Q: What does PBEsol ΔSCF on r2SCAN geometries give for an O atom (bonded to 2 Ti at 2.02 Å and 2 Zr at 2.08 to 2.80 Å; 2.3 Å from the defect's centre; 1.4 Å outside the electrode's outer plane that the polarization points away from) at interstitial F (2.1 Å into the orthorhombic Hf0.5Zr0.5O2 from the electrode's outer plane that the polarization points away from) in a stack of o-phase Hf0.5Zr0.5O2 MIM stack (TiN(111) electrodes, O excess of 5.6 atoms nm⁻²) (remark: atoms' shifts narrowly missed their lab check; one small model of the interface; the oxide has a head-to-head domain wall; the shift's zero is unsure by a few tenths of an eV)?
A: The O 1s core-level binding-energy shift relative to the mean line 3 to 5.5 Å from the metal in the defect-free orthorhombic Hf0.5Zr0.5O2 is -1.24 eV, the initial-state part of the O 1s shift (relative to the mean line 3 to 5.5 Å from the metal in the orthorhombic Hf0.5Zr0.5O2 without the defect) is -0.67 eV and the final-state (screening) part of the O 1s shift (relative to the mean line 3 to 5.5 Å from the metal in the orthorhombic Hf0.5Zr0.5O2 without the defect) is -0.57 eV.

Q: What does PBE0-D3(BJ)//ωB97X-D3(BJ) give for the gas-phase reaction PtCl2(CO)2 + CH3SH → Pt(CH3S)Cl(CO)2 + HCl (remark: the same calculation in ωB97M-V missed its lab check on transition metals' reaction enthalpies)?
A: The enthalpy change from reactants to products at 298 K is -6.4 kJ mol⁻¹.

Q: What does PBE0-D3(BJ)/SMD//B3LYP-D4 give for the HF-induced Si-Si cleavage of the SiGe model cluster Si(OH)3-Si(GeH3)3 in water (extra explicit waters: 3, etchant: 1 M, mechanism: associative, path: alternative to the lowest found) (remark: this method missed its lab check)?
A: The activation free energy at 25 °C (largest rise from the reactants or any earlier minimum) is 61.5 kJ mol⁻¹.

Task: estimate the DFT (PBEsol) result for the band of the scissor of AsH2 bonded to Ge (one mode per cell) at the reacting site after the step AsH3(g) → AsH2* + H* (at the two atoms of one dimer (bare Ge and bare Ge)) on bare Ge(001) slab with the (2×1) reconstruction (2.6 nm² surface cell) (remark: the product may have lower forms).
Answer: harmonic vibrational wavenumber ν̃ 930 cm⁻¹